Calculated properties

* TiPtGe2 [Pmc21, no. 26], +3% [010] uniaxial strain: PET-OMat-S (machine-learned potential) (remark: doubtful: it relaxed to a cell whose proportions differ from the given one's by over 8%) energy relative to the unstrained cell 3.170 meV/atom, uniaxial stress, positive in tension 1.898 GPa
* Nb2CSe2 [R-3m, no. 166], initial symmetry C2/m: rVV10 volume 18 Å³/atom
* Hf3Pt [Pm-3n, no. 223]: sX-LDA calculated band gap 0.0 eV
* YSiGe [P6/mmm, no. 191]: HSE06 density of states within about 0.4 eV of the Fermi level 0.460 states/eV per atom